{"formula": "BaAuSi", "sg": "P63/mmc, no. 194", "xc": "r2SCAN", "ρ [g/cm^3]": 7.38, "energy relative to the most stable decomposition products [meV/atom]": 49, "cohesive energy [eV/atom]": 4.04, "Fermi-level density of states [per eV per atom]": 0.68}
{"formula": "lithium nitrate", "sg": "R-3c, no. 167", "xc": "r2SCAN", "ρ [g/cm^3]": 2.42, "energy relative to the most stable decomposition products [meV/atom]": -268, "cohesive energy [eV/atom]": 4.01, "observed": "density 2.38 g/cm³ (298 K)"}
{"formula": "potassium calcium iodide", "sg": "Cmcm, no. 63", "xc": "r²SCAN+rVV10", "ρ [g/cm^3]": 3.88, "energy relative to the most stable decomposition products [meV/atom]": -10, "cohesive energy [eV/atom]": 3.30, "observed": "density 3.81 g/cm³"}
{"formula": "K2Pb2S3", "sg": "P2/c, no. 13", "xc": "r2SCAN", "ρ [g/cm^3]": 4.16, "energy relative to the most stable decomposition products [meV/atom]": 32, "cohesive energy [eV/atom]": 3.26}